We ran DFT (r2SCAN) on Ag7Cu3 [R-3m] and found that its D(E) averaged from about 0.4 eV below to about 0.4 eV above E_F is 0.274 states/eV per atom.
When K2MgSnTe4 [I-42m, tetragonal] is calculated with DFT (r2SCAN), the direction-averaged hole mass m_h (harmonic mean) is 0.650 m₀, the arithmetic mean of the Voigt and Reuss shear moduli is 11.58 GPa, the isotropic Young's modulus in the Voigt–Reuss–Hill (VRH) scheme is 28.80 GPa, the second-order elastic constant C11 is 30.90 GPa, the second-order elastic constant C12 is 11.99 GPa and the second-order elastic constant C13 is 8.21 GPa.
When a Zr dopant on a Ta site in TaPd [P4/nmm, tetragonal] (1 out of 16) is calculated with hybrid DFT (HSE06), the D(E) averaged from about 0.4 eV below to about 0.4 eV above E_F is 0.373 states/eV per atom.
We ran DFT-PBEsol on L21 HfNi2Ga and found that its D(E) averaged from about 0.2 eV below to about 0.2 eV above E_F is 0.695 states/eV per atom and its ⟨v_F⟩ is 3.600 10⁵ m/s.
We ran TM on HfTi3Pd2 [P4mm] and found that its D(E) averaged from about 0.2 eV below to about 0.2 eV above E_F is 0.688 states/eV per atom.
We ran DFT (LDA) on a Se dopant on an O site in Ba2MgB2O6 [R-3m, rhombohedral] (1 out of 24) and found that its computed largest eigenvalue gap in the neighborhood of the Fermi level is 3.963 eV and its computed highest occupied to lowest unoccupied eigenvalue gap is 3.963 eV.
We ran DFT-PBEsol on the neutral Ir vacancy (site 1 of 2) in MnIr3 [I4/mmm, tetragonal] (32-atom supercell, Mn-rich conditions) and found that its formation energy is 2.28 eV.
When Cd substituting for Ga in Ba5Ga2Al3Sn [P-6m2] (1 in 6) is calculated with DFT (r2SCAN), the energy of substitution is 0.59 eV.